DFT-HSE06 gives a Cl_C-Ti_Si pair in 4H-SiC (4H polytype, charge -1, spin 1, on the quasi-cubic site of C and the quasi-cubic site of Si, about Cs symmetry, nucleus: Cl with 2 Si at 2.22 Å and 1 Ti at 2.37 Å, part of the defect, 2.37 Å from the atom with the most spin) (remark: the isotropic part lacks core polarization; in a test radical the isotropic part was over 25% off the all-electron value) an isotropic ³⁵Cl hyperfine coupling a of -3.40 MHz and an axial ³⁵Cl hyperfine coupling b (A∥ = a + 2b) of 0.52 MHz.

PBEsol on HSE06 geometries gives a Cl_O-V_O pair in m-ZrO2 (charge 0, spin 1/2, on the O site with 3 Zr at a mean 2.09 Å and the O site with 3 Zr at a mean 2.09 Å, about C1 symmetry, nucleus: Cl with 4 Zr at 2.42 to 3.11 Å and 2 O at 2.69 to 2.71 Å, part of the defect, 2.42 Å from the atom with the most spin) (remark: the isotropic part lacks core polarization; in a test radical the isotropic part was over 25% off the all-electron value) an isotropic ³⁵Cl hyperfine coupling a of 0.01 MHz and an axial ³⁵Cl hyperfine coupling b (A∥ = a + 2b) of 1.60 MHz.